Calculated properties

1. gaseous ReOF5, name: pentafluorooxorhenium: ωB97M-V without VV10//ωB97X-D3(BJ) molecular dipole moment 1.52 D
2. Ge–H bond cleavage by F⁻ in the germanium cluster model Ge(GeH3)F2–H in aqueous solution, 1 M etchant, 3 more waters treated explicitly, associative channel, distinct from the lowest-lying path found: r2SCAN-D4/SMD//B3LYP-D4 (remark: this method missed its lab check; rough, as a constrained structure stands in for a saddle; ωB97M-V's barriers for Ge and SiGe are far above those from measured etch rates) activation free energy at 25 °C (largest rise from the reactants or any earlier minimum) 110.8 kJ mol⁻¹
3. the gas-phase ion-pair formation e⁻ + V(NH2)4 → V(NH2)3⁺ + NH2⁻ + e⁻: B2GP-PLYP-D3(BJ)//ωB97X-D3(BJ) (remark: not checked against measurements) 0 K thermochemical threshold energy 9.49 eV
4. C at the symmetric (11-21)[1-100] tilt GB in Ru (hcp), 1.19 solute atoms/nm²: DFT (PBEsol) (remark: the same calculation in r2SCAN missed its lab check) min. E_seg, E(most stable segregation site) − E(most stable site in bulk Ru) -0.32 eV
5. elementary step Al(CH3CH(CH2)CH3)3* + ScBr3* → Al(CH3CH(CH2)CH3)3Br* + ScBr2* on Al3Sc(111) with mixed Al/Sc termination: RPBE//rev-vdW-DF2 (remark: no saddle was found on the path; the top lies below the separated reactants or products) energy of the highest point on the proposed path relative to the reactants adsorbed separately 1.00 eV
6. monoclinic HfO2 (P21/c), in-plane cell vectors of the polar phase's (001) plane scaled by 0% biaxial strain, own orientation of lowest energy: HSE06 on r2SCAN+rVV10 geometries (remark: not checked against measurements) HOMO offset relative to the polar Pca2_1 film, with levels aligned at the anions -0.04 eV, ΔE_C relative to the polar Pca21 film (aligned at the anions) -0.39 eV
7. (0001) surface of titanium carrying 0.8 Cl per nm² on the terrace, etch step *TiCl2 + *Cl → TiCl3(g) (the Ti is an adatom, and takes Cl from the terrace), 1.19 nm² surface cell: rev-vdW-DF2//r2SCAN+rVV10 (remark: not checked against measurements; its electronic state is in doubt; r2SCAN+rVV10's magnetism here may be an artefact) ΔE_rxn with the product adsorbed in its lowest-energy form found 0.34 eV
8. amorphous InGaZnO_x (In/Ga/Zn molar ratio 1/3/2), In atom (neighbours O at 2.04, 2.10, 2.14, 2.15 and 2.23 Å; nearest metal Ga at 3.01 Å; 4.62 Å from the defect) at an O vacancy (charge +1; the missing O was bonded to 1 In and 2 Ga; nearest metals Ga at 1.8 Å, Ga at 1.8 Å, In at 2.5 Å, Ga at 3.0 Å and Zn at 3.2 Å): DFT (r2SCAN) (remark: not checked against measurements; a learned potential made the glass; this method's Ga and In couplings were 30 to 70% too small in two measured radicals; the isotropic part lacks core polarization; this form is never the stable one in HSE06) isotropic ¹¹⁵In HFCC 36.9 MHz, smallest-magnitude eigenvalue of the In-115 hyperfine matrix 35.5 MHz, intermediate-magnitude principal value of the ¹¹⁵In hyperfine tensor 35.7 MHz, ¹¹⁵In hyperfine coupling tensor principal component (largest in magnitude) 39.4 MHz
9. pair of neutral As and Pd atoms in vacuum, lowest state found, E_int/V_nn, with V_nn the nuclear repulsion energy: scalar-relativistic r2SCAN (remark: not checked against measurements) Coulomb screening factor for atoms 0.7 Å apart 0.0226, Coulomb screening factor for atoms 0.8 Å apart 0.0159, Coulomb screening factor for atoms 0.9 Å apart 0.0112, Coulomb screening factor for atoms 1 Å apart 0.00775, Coulomb screening factor for atoms 1.1 Å apart 0.00521, Coulomb screening factor for atoms 1.2 Å apart 0.00346
10. a shorted capacitor of polar (Pca21) ZrO2 (001) between N-ended TaN(111) electrodes, 8 cation planes thick, rock-salt TaN strained to fit the film, abrupt single-domain model, polarization counted from cubic fluorite, polarity named as it started, planes counted from the interface that the polarization points away from: r2SCAN+rVV10 (remark: not checked against measurements; the film didn't stay uniform, so its phase and any polarization are only the starting ones; an electrode reconstructed) mean Bader charge per cation in cation plane 7 2.68 e, mean Bader charge per cation in cation plane 8 2.59 e
11. bare W(110), reaction Hhfac → C5HF6O2* + H* (by C-H scission; Hhfac = hexafluoroacetylacetone (enol)), 1.13 nm² cell: r2SCAN+rVV10 (remark: not checked against measurements) E(adsorbed products) − E(separated reactants) -4.18 eV
12. gas-phase dissociative electron attachment e⁻ + Mo(NtBu)2(OH) → Mo(NtBu)2 + OH⁻: B2GP-PLYP-D3(BJ)//ωB97X-D3(BJ) (remark: not checked against measurements; a ground state's spin is unsure) 0 K thermochemical threshold energy 3.13 eV
13. otherwise H-covered Ge(001)-2×1, reaction SnH4(g) → SnH3* + H* (dissociative adsorption) at the two atoms of one dimer (bare Ge and bare Ge), 2.56 nm² cell: transition-state theory on HSE06-D3(BJ)//r2SCAN+rVV10 with a ωB97M-V cluster correction (remark: r2SCAN+rVV10 missed its lab check on barriers) log10 of the reaction rate per free site in s⁻¹ from the gas at 1 Torr and 300 °C 4.2, log10 of the reaction rate per free site in s⁻¹ from the gas at 1 Torr and 400 °C 3.9, log10 of the reaction rate per free site in s⁻¹ from the gas at 1 Torr and 500 °C 3.8, log10 of the rate constant in s⁻¹ from the adsorbed state at 300 °C 9.2, log10 of the rate constant in s⁻¹ from the adsorbed state at 400 °C 9.7, log10 of the rate constant in s⁻¹ from the adsorbed state at 500 °C 10.1
14. pair of neutral H and Na atoms in vacuum, minimum-energy electronic state among those found: scalar-relativistic r2SCAN highest occupied molecular orbital (HOMO) energy at r = 1.2 Å -4.47 eV, highest occupied molecular orbital (HOMO) energy at r = 1.3 Å -4.47 eV, highest occupied molecular orbital (HOMO) energy at r = 1.4 Å -4.46 eV
15. HCl on fluorinated TiO2(101) (anatase) carrying 5.2 terminal F and 5.2 bridging F per square nanometre, 0.86 intact molecules per nm²: r2SCAN+rVV10 minimum H-bond length, adsorbate Cl-H···F (H···acceptor distance) 2.07 angstrom, largest Δd(Cl-H) on adsorption 0.006 angstrom
16. metal-to-metal interface of fcc Ir(111) with an interfacial B dose of 6.9 × 10¹⁴ at/cm², bottom-up stacking order, aligned close-packed rows, the two electrodes twinned with respect to each other: PBEsol + Landauer transport (remark: the same calculation in r2SCAN missed its lab check on sharp joins of pure metals; an idealized interface) specific resistance (resistance × area) 0.699 fΩ m², ⟨R⟩, average electron reflection probability 57.0 %, area-normalized Landauer conductance 0.8151 ×10¹⁵ S/m²
17. the reaction C2H2* → 2 CH* on Al/Ir-terminated IrAl(110): optB88-vdW//rev-vdW-DF2 (remark: the same calculation in rev-vdW-DF2 missed its lab check) E_a from the adsorbed reactant 1.98 eV, transition-state level on the energy profile, with the gas-phase reactant as zero -0.61 eV
18. the (321) twin boundary in rutile SnO2: DFT (r2SCAN) (remark: not checked against measurements) interfacial energy of the grain boundary 1.286 J/m², excess volume per unit area 0.10 angstrom
19. gaseous TiCp⁺, triplet, cation of: (cyclopentadienyl)titanium: r2SCAN-D4//ωB97X-D3(BJ) (remark: the singlet is spin-contaminated, so the true gap is probably about twice this) singlet–triplet splitting ΔE_ST (singlet minus triplet, no ZPE) 0.44 eV
20. the gas-phase ligand exchange IrCp(CO)2 + Al(CH3)3 → Ir(CH3)(CO)2 + Al(CH3)2Cp: PBE0-D3(BJ)//ωB97X-D3(BJ) (remark: not checked against measurements) enthalpy change from reactants to products at 298 K 162.1 kJ mol⁻¹
21. amorphous SiO2 with 4.1 OH/nm², reaction C3H9Si* + NH3 → C3H11NSi + H* at a full inhibitor layer of (dimethylamino)trimethylsilane (bound by SiMe3(NMe2) + H* → SiC3H9* + C2H7N; 2.8 per nm²), 1.45 nm² supercell, gas pressure 10 Pa: transition-state theory on HSE06-D3(BJ)//r2SCAN+rVV10 (remark: r2SCAN+rVV10 missed its lab check on layers' densities and losses; one patch of a glass that a learned potential made; the loss may only thin the layer; the slab has a lower form) log10(net TOF / s⁻¹) at 150 °C, without competing reactions -12.3, log10(net TOF / s⁻¹) at 250 °C, without competing reactions -9.9, log10(net TOF / s⁻¹) at 350 °C, without competing reactions -8.3, log10(net TOF / s⁻¹) at 450 °C, without competing reactions -7.1
22. monoclinic Nb6C5 (space group C2/m), r2SCAN structure, axes c < a < b: DFT (r2SCAN) mean Fermi velocity v_F 4.67 ×10⁵ m/s
23. MoSi2 (space group I4/mmm), C11b structure, in tension along [111], other stresses relaxed: DFT (r2SCAN) (remark: past the first instability in r2SCAN) lowest normal-mode frequency of a small supercell at tensile strain ε = 12.5% (centre-of-mass translations omitted, negative for an unstable mode) -1.13 THz, lowest normal-mode frequency of a small supercell at tensile strain ε = 15% (centre-of-mass translations omitted, negative for an unstable mode) -2.32 THz
24. an isolated pair of neutral Ne and Kr atoms, lowest electronic state found, spin-unrestricted: scalar-relativistic r2SCAN number of spin-up minus spin-down electrons with the atoms 2.8 Å apart 0.00, number of spin-up minus spin-down electrons with the atoms 3 Å apart 0.00
25. rutile GeO2 (space group P42/mnm), F on O's site next to a vacancy of Ge, charge -2, spin 1/2, about Cs symmetry, nucleus: Ge with 6 O at 1.75 to 1.98 Å, 4.32 Å from the atom with the most spin: r2SCAN on HSE06 geometries (remark: the isotropic part lacks core polarization) isotropic component of the germanium-73 hyperfine tensor 1.71 MHz, anisotropic ⁷³Ge hyperfine coupling constant b (A∥ = a + 2b) 0.01 MHz
26. amorphous In-Ga-Zn oxide (In:Ga:Zn = 4:2:3), O atom (bonded to 3 In at 2.08 to 2.09 Å), defect-free, quenched sample 5: r2SCAN with semicore states (remark: such values missed their lab check; a learned potential made the glass) ¹⁷O NMR quadrupolar coupling parameter C_Q 4.93 MHz
27. amorphous Al2O3 with 7.2 OH/nm², reaction Mo(CO)6 → Mo(CO)5* + CO at a full inhibitor layer of methanesulfonic acid (bound by MeSO3H + OH* → CH3SO3* + H2O; 3.6 per nm²), 1.11 nm² supercell: r2SCAN+rVV10 (remark: not checked against measurements; one patch of a glass that a learned potential made; the slab has a lower form) E(adsorbed products) − E(separated reactants) 1.68 eV, reaction energy from the separated reactants to the separated products 1.81 eV
28. the reaction Rh(CH2CHCHCH2)* → Rh* + CH2CHCHCH2* on Rh(111): rev-vdW-DF2 (remark: this method missed its lab check; the saddle has no imaginary mode on a rigid slab) E_a from the adsorbed reactant 0.41 eV
29. atomic Cl adsorbed on Si-terminated C54-TiSi2(111) precovered with 17.6 Ti per nm², 1.36 nm² cell: rev-vdW-DF2 (remark: this method missed its lab check on clean surfaces; the program warned about an electronic state) E_ad (negative = bound) -5.08 eV, E_ads − E_ads(clean surface), positive if weaker -1.78 eV
30. wurtzite gallium mononitride, (S_N–F_i) defect complex, charge 0, atom: Ga with 3 N at 1.92 to 1.93 Å and 1 S at 2.28 Å, 2.3 Å from the defect: PBEsol ΔSCF on r2SCAN geometries (remark: such values missed their lab check, which had only other elements) binding-energy shift of the Ga 2p photoemission peak from its position in the defect-free material 0.31 eV
31. amorphous Ga2O3 (a-Ga2O3), O atom (bonded to 3 Ga; 2.94 Å from the defect) at an O vacancy holding one H (charge -1; as H on metal; the missing O was bonded to 3 Ga; nearest metals Ga at 1.5 Å, Ga at 1.7 Å, Ga at 2.2 Å, Ga at 2.9 Å and Ga at 3.4 Å): DFT (r2SCAN) (remark: such values missed their lab check; a learned potential made the glass; metals trap two of the electrons, and in HSE06 such forms are almost never as stable as charge +1; includes a lasting rearrangement of the glass) ¹⁷O NMR quadrupolar coupling parameter C_Q 5.59 MHz, electric field gradient asymmetry parameter 0.56
32. cubic palladium (space group No. 225), O_i, P_O2 = 1 bar, solid solution only, compounds not considered: DFT (r2SCAN) (remark: this method missed its lab check on heats of solution; run without spin, though r2SCAN would give the crystal moments) log10 of the oxygen solubility (atoms per host atom) at 100 °C -12.0, log10 of the oxygen solubility (atoms per host atom) at 400 °C -8.7, log10 of the oxygen solubility (atoms per host atom) at 800 °C -7.1